First-principles data

r2SCAN0 predicts that a neutral H interstitial in ScAl2N3 (space group P-3m1) (36-atom cell) (remark: doubtful) has a calculated widest band gap in the vicinity of the Fermi level of 1.770 eV and a total spin moment m_s of the cell of 1 μB.

DFT-PBE predicts that Br substituting for S in orthorhombic GeS (space group Pnma) (under +1.2% of biaxial strain in the (100) plane, 25% Br) has a calculated widest band gap in the vicinity of the Fermi level of 0.313 eV and a calculated E_gap (HOMO-LUMO) of 0.000 eV. When undoped GeS (Pnma) is measured, the band gap is 1.77 eV (298 K).